Computed values

Calculations on Sb substituting for Bi in RbMgBi [P4/nmm] (1 in 8) with DFT-PBEsol yield an energy of substitution of -0.27 eV.

With MS0, we obtain for Bi substituting for Nb (site 5 of 5) in Nb5CrCN5 [Pm] (1 in 10) (remark: not the ground state) a density of states N(E) averaged over approximately EF ± 0.4 eV of 0.335 states/eV per atom, a near-EF spin polarization of 2.73 %, a total spin magnetic moment of the cell of 5.664 Bohr magnetons and a maximum local spin moment of 2.857 Bohr magnetons.

Calculations on an As dopant on a Se site (AsSe) (site 2 of 5) in Se10 Sn4 Ta1 [P3̄m1] (1 in 30) with HISS yield a density of states N(E) averaged over approximately EF ± 0.4 eV of 0.190 states/eV per atom.

With rVV10, we obtain for Nb1 O10 V3 [Pm] (remark: doubtful: the cell and its end members may not have kept one structure) a mixing energy relative to V₂O₅ and Nb₂O₅ in the Pmmn structure of 15.57 meV/atom.

Calculations on the (10-10) surface of Mo2CrRuN4 [P-3m1] (9.7 Å film) with HISS yield a density of states N(E) averaged over approximately EF ± 0.2 eV of 0.078 states/eV per atom, a near-EF spin polarization of -56.16 % and a maximum local spin moment of 2.456 Bohr magnetons.

Calculations on Al1 As2 Ga4 N3 [P1] with DFT-HSE06 yield an average volume per atom of 15.0 Å³/atom.

Calculations on a neutral La interstitial in La6ZrO12 [R-3] (38-atom cell, from the pure elements) with DFT-PBEsol yield a formation energy of -7.44 eV.

Calculations on Cu1 Hf2 Zn6(0001) [P3̄m1] (11.1 Å film) with BEEF-vdW (remark: doubtful: it includes the strain energy of another functional's geometry) yield a γ_surf of 1.07 J/m^2.

With DFT-PBEsol, we obtain for LaY2Fe2Ni7 [C2] a formation energy from the elements of -0.28 eV atom⁻¹.

Calculations on a Pb dopant on an Al site (PbAl) in Al1 H1 O5 S1 [C2/c] (1 in 4) with DFT-r2SCAN yield a lattice constant a of 7.223 Å, a length of lattice vector b of 7.475 Å, a c-axis length of 7.210 Å, a mean distance between the dopant and its 6 nearest neighbours of 2.315 Å and a lattice volume change on a per-atom basis of 9.824 %.

With DFT-r2SCAN, we obtain for Al3 Ga1 La4 O12 [P1̄] a CBM effective mass of 0.80 m₀.

Calculations on In substituting for Co in Cu2CoSiO5 [C2/m] (1 in 4) with r2SCAN+rVV10 yield a calculated widest gap in the density of states around EF of 0.383 eV and a calculated electronic gap between occupied and empty levels of 0.000 eV.

With DFT-PBEsol, we obtain for the (100) surface of SrNiSi3 [I4mm] (10.4 Å film) a density of states N(E) averaged over approximately EF ± 0.2 eV of 0.421 states/eV per atom.

Calculations on an As dopant on a Bi site (AsBi) in Bi2 La2 P1 Sc2 [I4/mmm] (1 in 10) with DFT-r2SCAN yield a lattice constant a of 4.878 Å, a c-axis length of 16.78 Å, a mean distance between the dopant and its 9 nearest neighbours of 3.260 Å and a lattice volume change on a per-atom basis of -1.136 %.

With DFT-PBEsol, we obtain for Cd2 Se1 Te1 [Pmn2₁] an average volume per atom of 30.8 Å³/atom.

With SevenNet-0 (machine-learned potential), we obtain for Al1 Y1 [Pm3̄m] an average volume per atom of 23.5 Å³/atom.